Formula & Space group & Method & Result \\
\hline
Y3Mg3RhCuAu & P-6 & DFT-r2SCAN & NN Mg–Cu separation 2.68 Å; NN Mg–Au separation 2.91 Å; NN Y–Rh separation 2.92 Å \\
Ac$_2$NCl$_3$ & #72 & r2SCAN+rVV10 & NN Ac–N separation 2.44 Å; NN Ac–Cl separation 3.03 Å \\
Zn$_9$PdIr$_2$ & #123 & DFT-r2SCAN & d$_{NN}$(Zn–Zn) 2.65 Å; NN Ir–Zn separation 2.66 Å; NN Pd–Zn separation 2.68 Å \\
C16H20Cl2FeMnN6O2 & P-1 & r2SCAN+rVV10 & NN Mn–O separation 2.23 Å \\
ScCeSb & #139 & r2SCAN+rVV10 & NN Sc–Sb separation 3.05 Å; NN Ce–Sb separation 3.28 Å \\
RbVCl2F & P4/mmm & r2SCAN+U & NN V–F separation 2.07 Å; NN V–Cl separation 2.56 Å; NN Rb–Cl separation 3.29 Å \\
Ni$_{12}$Ge$_3$Sb & #123 & DFT-r2SCAN & NN Ni–Ge separation 2.48 Å; d$_{NN}$(Ni–Ni) 2.49 Å; NN Ni–Sb separation 2.53 Å \\
Zr3TaMn8 & Cm & DFT-r2SCAN & d$_{NN}$(Mn–Mn) 2.49 Å; NN Ta–Mn separation 2.90 Å; NN Zr–Mn separation 2.90 Å \\
V$_2$TiScO$_6$ & #146 & r2SCAN+U & NN Ti–O separation 1.92 Å; NN Sc–O separation 2.03 Å; NN V–O separation 2.03 Å \\
C₁₄H₁₃AgN₂O₁₀ & P1̄ & r2SCAN+rVV10 & NN O–H separation 0.97 Å; NN C–H separation 1.08 Å; NN C–O separation 1.22 Å; NN C–N separation 1.34 Å; NN Ag–N separation 2.30 Å \\
Ca2RuSnN & P4/mmm & DFT-r2SCAN & NN Ru–N separation 1.92 Å; NN Ca–N separation 2.53 Å; NN Ca–Sn separation 3.18 Å \\
BaAgTe2Se4 & I-42m & r2SCAN+rVV10 & NN Ag–Se separation 2.64 Å; NN Te–Se separation 2.76 Å; NN Ba–Se separation 3.36 Å \\